Computed values

Crystal & Case & Method & Remark & Quadrupole coupling C_Q of ⁷¹Ga [MHz] & Field-gradient asymmetry η \\
\hline
a-InGaZnO4 (low density, 5.24 g/cc) & Ga atom (bonded to 4 O; 3.10 Å from the defect) at an O vacancy (charge +2; the missing O was bonded to 2 Ga and 1 Zn; nearest metals Zn at 2.8 Å, Ga at 3.0 Å, Ga at 3.1 Å, Ga at 3.1 Å and Zn at 3.1 Å) & r2SCAN meta-GGA & such values missed their lab check; a learned potential made the glass; includes a lasting rearrangement of the glass; the sign means little, as η is near 1 & 14.1 & 0.95 \\